Computed values

| Compound | Case | Functional | Remark | Result |
|---|---|---|---|---|
| the transition state for diffusion of H into the Al-terminated NiAl(100) surface | 1.5 H atoms/nm², between its most stable site up to 2.15 Å deep and that 2.15 to 4.3 Å deep | rev-vdW-DF2 | - | largest displacement of a host atom 0.66 Å; strain energy of the host lattice 0.35 eV |
| transition state for B diffusion into Ni/Si-terminated NiSi(010) | axes b < a < c, 1.7 B atoms/nm², between its most stable site on the surface and that up to 2.15 Å deep | rev-vdW-DF2 | - | largest displacement of a host atom 1.34 Å; strain energy of the host lattice 1.98 eV |
| H absorbed interstitially beneath the Si-terminated (021) surface of C49 TiSi2 | axes a < c < b, the most weakly bound atom of an adsorbed layer of 9.8 H atoms/nm² (8 per cell), with the others left on the surface, most stable site up to 2.37 Å deep | rev-vdW-DF2 | the real surface would probably be partly covered by its own adatoms; metastable, as a structure with another adatom moved lies lower | largest displacement of a host atom (in the cell, from all its H atoms together) 0.42 Å; strain energy of the host lattice (in the cell, from all its H atoms together) 1.19 eV |
| activated complex for fluorine diffusion into the scandium-terminated (010) face of ScSi | axes c < a < b, 1.7 F atoms/nm², between its most stable site on the surface and that up to 2.15 Å deep | rev-vdW-DF2 | the saddle leads to a state with a displaced host atom | largest displacement of a host atom 1.81 Å; strain energy of the host lattice 2.07 eV |
| the transition state for diffusion of F into the Si-terminated hexagonal MoSi2(10-11) surface | the most weakly bound atom of an adsorbed layer of 5.6 F atoms/nm² (4 per cell), with the others left on the surface, between its most stable site up to 2.15 Å deep and that 2.15 to 4.3 Å deep | rev-vdW-DF2 | the saddle leads to a state with a displaced host atom | largest displacement of a host atom (in the cell, from all its F atoms together) 1.20 Å; strain energy of the host lattice (in the cell, from all its F atoms together) 3.69 eV |
| atomic nitrogen adsorbed on the Co–Si-terminated (100) surface of CoSi | 1.3 N atoms/nm², most stable site | rev-vdW-DF2 | - | largest displacement of a host atom 0.29 Å; strain energy of the host lattice 0.36 eV |
| subsurface interstitial N under the Ru(10-10) surface | the most weakly bound atom of an adsorbed layer of 4.3 N atoms/nm² (3 per cell), with the others left on the surface, most stable site 2.15 to 4.3 Å deep | rev-vdW-DF2 | - | largest displacement of a host atom (in the cell, from all its N atoms together) 0.18 Å; strain energy of the host lattice (in the cell, from all its N atoms together) 1.09 eV |
| atomic O on the Si-terminated MnP-type RhSi(011) surface | axes b < a < c, the most weakly bound atom of an adsorbed layer of 10.1 O atoms/nm² (8 per cell), with the others left on the surface, most stable site | rev-vdW-DF2 | the layer reconstructs the surface, and other reconstructions may be lower; metastable, as a structure with a displaced host atom lies over 1 eV lower | largest displacement of a host atom (in the cell, from all its O atoms together) 2.18 Å; strain energy of the host lattice (in the cell, from all its O atoms together) 7.89 eV |
| Mn in place of one Ti atom 4.2 Å below the TiN(100) surface | - | rev-vdW-DF2 | - | largest displacement of a host atom 0.05 Å |
| subsurface interstitial O under the Rh(100) surface | the most weakly bound atom of an adsorbed layer of 5.2 O atoms/nm² (3 per cell), with the others left on the surface, most stable site 2.15 to 4.3 Å deep | rev-vdW-DF2 | metastable, as a structure with another adatom moved lies lower | largest displacement of a host atom (in the cell, from all its O atoms together) 0.72 Å; strain energy of the host lattice (in the cell, from all its O atoms together) 1.75 eV |
| the transition state for diffusion of F into the W(100) surface | 1.2 F atoms/nm², between its most stable site up to 2.15 Å deep and that 2.15 to 4.3 Å deep | rev-vdW-DF2 | - | largest displacement of a host atom 0.40 Å; strain energy of the host lattice 2.74 eV |
| Cl adsorbed on Si-terminated TaSi2(10-12) | 1.0 Cl atoms/nm², most stable site | rev-vdW-DF2 | a host atom moved far off its site | largest displacement of a host atom 1.40 Å; strain energy of the host lattice 0.90 eV |
| transition state for diffusion of Si into the Al-terminated γ-TiAl(110) surface | indices of the four-atom cell, 1.5 Si atoms/nm², between its most stable site on the surface and that up to 2.15 Å deep | rev-vdW-DF2 | a whole plane shifted sideways, so it may depend on the slab's size; the saddle leads to a state with a displaced host atom | largest displacement of a host atom 1.06 Å; strain energy of the host lattice 2.83 eV |
| subsurface interstitial B under the Mo(100) surface | 1.3 B atoms/nm², most stable site up to 2.15 Å deep | rev-vdW-DF2 | a host atom moved far off its site; metastable, as a structure with a displaced host atom lies lower | largest displacement of a host atom 1.49 Å; strain energy of the host lattice 1.61 eV |